Computed values

diamond cubic Si (Fd3̄m), tantalum interstitial, charge 0, spin 1/2, about C3v symmetry, nucleus: Si with 4 Si at 2.36 Å, 5.93 Å from the atom with the most spin, mean of 3 alike
functional: HSE06 hybrid DFT
remark: sensitive to the k-mesh
Voronoi atomic spin population ρ: 0.006 electrons
Ns↑ − Ns↓ in the atom's PAW sphere: 0.001 electrons
p-orbital spin population in the atom's PAW sphere: 0.002 electrons